Simulation summary

| Formula | System | Method | Remark | Result |
|---|---|---|---|---|
| amorphous In-Ga-Zn-O (In:Ga:Zn = 3:2:1) | In atom (bonded to 6 O; 3.40 Å from the defect) (the higher in coupling of 2 such) at an O vacancy holding one H (charge +1; as H on metal; the missing O was bonded to 2 In and 1 Ga; nearest metals In at 1.9 Å, In at 2.1 Å, Ga at 2.7 Å, Ga at 3.1 Å and Ga at 3.4 Å) | LAK on r2SCAN geometries | such values missed their lab check, which had only other elements; a learned potential made the glass | quadrupole coupling C_Q of ¹¹⁵In -206 MHz |
| amorphous In-Ga-Zn-O (In:Ga:Zn = 4:1:1) | In atom (bonded to 4 O; to 5 O without the defect; 2.64 Å from the defect) at an O vacancy (charge +2; the missing O was bonded to 4 In; nearest metals In at 2.2 Å, In at 2.5 Å, In at 2.5 Å, In at 2.6 Å and In at 3.1 Å) | HSE06 on r2SCAN geometries | such values missed their lab check, which had only other elements; a learned potential made the glass | quadrupole coupling C_Q of ¹¹⁵In -298 MHz |
| amorphous In-Ga-Zn oxide (In:Ga:Zn = 1:2:1) | In atom (bonded to 5 O at 2.05 to 2.20 Å), defect-free, quenched sample 6 | r2SCAN with semicore states | such values missed their lab check, which had only other elements; a learned potential made the glass | quadrupole coupling C_Q of ¹¹⁵In 374 MHz |
| amorphous In-Ga oxide (In:Ga = 1:1) | In atom (bonded to 6 O at 2.10 to 2.24 Å), defect-free, quenched sample 6 | LAK on r2SCAN geometries | such values missed their lab check, which had only other elements; a learned potential made the glass | quadrupole coupling C_Q of ¹¹⁵In 96 MHz |
| amorphous oxide of In and Zn in the atomic ratio 1:2 | In atom (bonded to 6 O; 2.61 Å from the defect) at interstitial H (charge +1; as a hydroxyl; nearest metals Zn at 2.3 Å, In at 2.5 Å, In at 2.6 Å, In at 2.8 Å and In at 2.9 Å) | r2SCAN | such values missed their lab check, which had only other elements; a learned potential made the glass | quadrupole coupling C_Q of ¹¹⁵In 76 MHz; field-gradient asymmetry η 0.67 |
| amorphous In-Ga-Zn-O (In:Ga:Zn = 10:1:1) | In atom (bonded to 5 O; 3.38 Å from the defect) at interstitial H (charge +1; as a hydroxyl; nearest metals In at 2.6 Å, Ga at 2.7 Å, In at 2.7 Å, In at 3.3 Å and In at 3.4 Å) | LAK on r2SCAN geometries | such values missed their lab check, which had only other elements; a learned potential made the glass; includes a lasting rearrangement of the glass | quadrupole coupling C_Q of ¹¹⁵In 190 MHz |
| amorphous In-Ga-Zn-O (In:Ga:Zn = 3:1:1) | In atom (bonded to 6 O; 2.63 Å from the defect) at an O vacancy holding two H (charge +2; as one H on metal and a hydroxyl; the missing O was bonded to 1 In and 2 Ga; nearest metals Ga at 1.9 Å, Ga at 2.2 Å, In at 2.8 Å, In at 3.4 Å and In at 3.5 Å) | r2SCAN | such values missed their lab check, which had only other elements; a learned potential made the glass | quadrupole coupling C_Q of ¹¹⁵In -235 MHz; field-gradient asymmetry η 0.43 |
| amorphous In-Zn oxide (In:Zn = 5:1) | In atom (bonded to 5 O; to 4 O without the defect; 3.42 Å from the defect) at an O vacancy holding two H (charge 0; as two H on metals; the missing O was bonded to 3 In; nearest metals In at 1.8 Å, In at 2.3 Å, In at 2.4 Å, In at 3.1 Å and In at 3.3 Å) | r2SCAN | such values missed their lab check, which had only other elements; a learned potential made the glass | quadrupole coupling C_Q of ¹¹⁵In -247 MHz; field-gradient asymmetry η 0.70 |
| amorphous oxide of In and Zn in the atomic ratio 1:1 | In atom (bonded to 6 O at 2.08 to 2.26 Å), quenched, defect-free, sample ID 5 | LAK on r2SCAN geometries | such values missed their lab check, which had only other elements; a learned potential made the glass | quadrupole coupling C_Q of ¹¹⁵In -186 MHz |
| amorphous oxide of In and Ga in the atomic ratio 2:1 | In atom (bonded to 7 O; 3.61 Å from the defect) at interstitial H (charge -1; as H on metal; nearest metals Ga at 1.7 Å, In at 2.2 Å, In at 2.8 Å, Ga at 2.9 Å and Ga at 3.1 Å) | LAK on r2SCAN geometries | such values missed their lab check, which had only other elements; a learned potential made the glass; the structure isn't a minimum in HSE06; usually not the lowest form at this charge | quadrupole coupling C_Q of ¹¹⁵In -235 MHz |
| amorphous In-Ga-Zn-O (In:Ga:Zn = 2:3:1) | In atom (bonded to 5 O at 2.07 to 2.17 Å) (the lower in coupling of 2 such), quenched, defect-free, sample ID 5 | LAK on r2SCAN geometries | such values missed their lab check, which had only other elements; a learned potential made the glass; the sign means little, as η is near 1 | quadrupole coupling C_Q of ¹¹⁵In -145 MHz |
| amorphous oxide of In and Zn in the atomic ratio 2:1 | In atom (bonded to 5 O; to 6 O without the defect; 2.38 Å from the defect) at an O vacancy (charge +2; the missing O was bonded to 2 In and 2 Zn; nearest metals Zn at 2.1 Å, In at 2.4 Å, Zn at 2.5 Å, In at 2.7 Å and In at 3.2 Å) | LAK on r2SCAN geometries | such values missed their lab check, which had only other elements; a learned potential made the glass | quadrupole coupling C_Q of ¹¹⁵In -288 MHz |
| amorphous In-Ga oxide (In:Ga = 3:1) | In atom (bonded to 5 O; to 6 O without the defect; 2.58 Å from the defect) at an O vacancy (charge 0; the missing O was bonded to 4 In; nearest metals In at 1.8 Å, In at 2.0 Å, In at 2.4 Å, In at 2.6 Å and In at 3.3 Å) | LAK on r2SCAN geometries | such values missed their lab check, which had only other elements; a learned potential made the glass; it may ionize in a larger cell; the sign means little, as η is near 1 | quadrupole coupling C_Q of ¹¹⁵In -154 MHz |
| amorphous In-Ga-Zn-O (In:Ga:Zn = 2:1:2) | In atom (bonded to 4 O and 1 H; to 5 O without the defect; 1.77 Å from the defect) at interstitial H (charge -1; as H on metal; nearest metals Ga at 1.7 Å, In at 1.8 Å, Zn at 3.0 Å, In at 3.0 Å and Zn at 3.1 Å) | LAK on r2SCAN geometries | such values missed their lab check, which had only other elements; a learned potential made the glass; usually not the lowest form at this charge; includes a lasting rearrangement of the glass | quadrupole coupling C_Q of ¹¹⁵In 305 MHz |
| a-InGaZnO4 cooled at a rate of 3 × 10¹² K/s | In atom (bonded to 5 O; 2.47 Å from the defect) at an O vacancy (charge +2; the missing O was bonded to 2 In and 1 Ga; nearest metals Ga at 2.3 Å, In at 2.5 Å, Zn at 2.6 Å, In at 2.9 Å and Zn at 3.2 Å) | r2SCAN | such values missed their lab check, which had only other elements; a learned potential made the glass; includes a lasting rearrangement of the glass | quadrupole coupling C_Q of ¹¹⁵In 159 MHz; field-gradient asymmetry η 0.81 |
| amorphous In-Ga-Zn-O (In:Ga:Zn = 1:3:2) | In atom (with a share of the trapped electrons; neighbours O at 2.07, 2.13 and 2.18 Å; nearest metal Zn at 2.80 Å; 1.58 Å from the defect) at an O vacancy (charge 0; the missing O was bonded to 1 In, 2 Ga and 1 Zn; nearest metals In at 1.6 Å, Ga at 2.0 Å, Zn at 2.1 Å, Ga at 2.2 Å and Zn at 3.6 Å) | r2SCAN | such values missed their lab check, which had only other elements; a learned potential made the glass | quadrupole coupling C_Q of ¹¹⁵In -267 MHz; field-gradient asymmetry η 0.54 |
| In2O3 in the amorphous phase | In atom (bonded to 6 O; 2.68 Å from the defect) at interstitial H (charge +1; as a hydroxyl; nearest metals In at 2.7 Å, In at 2.7 Å, In at 2.7 Å, In at 3.2 Å and In at 3.8 Å) | r2SCAN | such values missed their lab check, which had only other elements; a learned potential made the glass; the structure isn't a minimum in HSE06 | quadrupole coupling C_Q of ¹¹⁵In 242 MHz; field-gradient asymmetry η 0.67 |
| amorphous In-Ga-Zn-O (In:Ga:Zn = 2:1:3) | In atom (bonded to 5 O; to 6 O without the defect; 2.34 Å from the defect) at an O vacancy (charge 0; the missing O was bonded to 3 In and 1 Zn; nearest metals In at 2.2 Å, In at 2.3 Å, Zn at 2.4 Å, Zn at 3.2 Å and Zn at 3.2 Å) | HSE06 on r2SCAN geometries | such values missed their lab check, which had only other elements; a learned potential made the glass; it may ionize in a larger cell; includes a lasting rearrangement of the glass | quadrupole coupling C_Q of ¹¹⁵In -256 MHz |
| amorphous oxide of In and Ga in the atomic ratio 1:5 | In atom (bonded to 6 O at 2.08 to 2.26 Å), quenched, defect-free, sample ID 3 | LAK on r2SCAN geometries | such values missed their lab check, which had only other elements; a learned potential made the glass; the sign means little, as η is near 1 | quadrupole coupling C_Q of ¹¹⁵In 136 MHz |
| amorphous In-Ga-Zn-O (In:Ga:Zn = 5:1:6) | In atom (bonded to 5 O; 2.96 Å from the defect) at an O vacancy holding two H (charge 0; as two H on metals; the missing O was bonded to 1 In and 2 Zn; nearest metals Zn at 1.9 Å, In at 2.1 Å, Zn at 2.1 Å, Zn at 2.8 Å and Zn at 3.0 Å) | LAK on r2SCAN geometries | such values missed their lab check, which had only other elements; a learned potential made the glass; includes a lasting rearrangement of the glass | quadrupole coupling C_Q of ¹¹⁵In -169 MHz |
| amorphous In-Ga-Zn-O (In:Ga:Zn = 5:1:3) | In atom (bonded to 6 O; 2.62 Å from the defect) at two interstitial H from a split H2 (charge 0; as one H on metal and a hydroxyl; the metals nearest to either H are Zn at 1.7 Å, Zn at 2.0 Å, In at 2.5 Å, In at 2.6 Å and In at 2.6 Å) | HSE06 on r2SCAN geometries | such values missed their lab check, which had only other elements; a learned potential made the glass; the sign means little, as η is near 1 | quadrupole coupling C_Q of ¹¹⁵In -198 MHz |
| amorphous In-Ga-Zn-O (In:Ga:Zn = 1:4:1) | In atom (bonded to 5 O; 3.37 Å from the defect) at interstitial H (charge -1; as H on metal; nearest metals Ga at 1.6 Å, Zn at 2.7 Å, Ga at 3.1 Å, Ga at 3.2 Å and Zn at 3.3 Å) | r2SCAN | such values missed their lab check, which had only other elements; a learned potential made the glass; usually not the lowest form at this charge | quadrupole coupling C_Q of ¹¹⁵In 235 MHz; field-gradient asymmetry η 0.73 |
| amorphous In-Ga-Zn-O (In:Ga:Zn = 2:1:1) | In atom (bonded to 7 O; to 6 O without the defect; 2.98 Å from the defect) at an O vacancy with one H 2.1 Å away (charge -1; as H on metal; the missing O was bonded to 2 Ga and 1 Zn; the metals nearest to the vacant site are Ga at 1.6 Å, Zn at 1.9 Å, Ga at 1.9 Å, Ga at 2.7 Å and Zn at 3.4 Å) | HSE06 on r2SCAN geometries | such values missed their lab check, which had only other elements; a learned potential made the glass; it may ionize in a larger cell; metals trap two of the electrons, and in HSE06 such forms are almost never as stable as charge +1 | quadrupole coupling C_Q of ¹¹⁵In -198 MHz |
| amorphous In-Ga-Zn-O (In:Ga:Zn = 1:1:4) | In atom (bonded to 5 O; to 6 O without the defect; 3.07 Å from the defect) at an O vacancy (charge 0; the missing O was bonded to 2 In and 2 Zn; nearest metals In at 1.5 Å, Zn at 1.8 Å, Zn at 2.2 Å, Ga at 3.0 Å and In at 3.1 Å) | r2SCAN | such values missed their lab check, which had only other elements; a learned potential made the glass | quadrupole coupling C_Q of ¹¹⁵In 222 MHz; field-gradient asymmetry η 0.53 |